DFT results

calcium yttrium palladium phosphide (CaYPd2P2) (P-3m1, No. 164) | DFT-r2SCAN | calculated band gap: 0.00 eV
K2CaPaS4 (P2/m) | DFT-HSE06 | calculated band gap: 2.05 eV
Au2InGa3 (P-4m2) | DFT-r2SCAN | calculated band gap: 0.00 eV
Ca3Pd8Pt (R-3m) | DFT-r2SCAN | calculated band gap: 0.00 eV
cerium tin selenide (Ce4SnSe3) (I4/mmm, No. 139) | r2SCAN+rVV10 | calculated band gap: 0.00 eV
Li6OsO6 (R-3) | DFT-r2SCAN | calculated band gap: 0.20 eV
Na3Ca2TeO6 (C2/m) | DFT-HSE06 | calculated band gap: 0.22 eV
AACH (Pnma, No. 62) | r2SCAN+rVV10 | calculated band gap: 5.98 eV
calcium gallium rhodium oxide (Ca2GaRhO6) (P21/c, No. 14) | DFT-HSE06 | calculated band gap: 0.65 eV
iridium sulfide (IrS4) (P21/c, No. 14) | DFT-HSE06 | calculated band gap: 0.00 eV
silver manganese bromide (Ag3MnBr7) (Cm, No. 8) | r2SCAN+U+rVV10 | calculated band gap: 0.00 eV
La2Pd2AsPO2 (P4mm, No. 99) | DFT-HSE06 | calculated band gap: 0.00 eV
LaMgZr2 intermetallic (P4mm, No. 99) | DFT-r2SCAN | calculated band gap: 0.00 eV
Y2Ag2In intermetallic (P4/mbm, No. 127) | DFT-r2SCAN | calculated band gap: 0.00 eV
CaNpVO6 (C2/c) | DFT-HSE06 | calculated band gap: 3.43 eV
thallium silver chromium chloride (TlAg2CrCl8) (P2/m, No. 10) | DFT-HSE06 | calculated band gap: 1.43 eV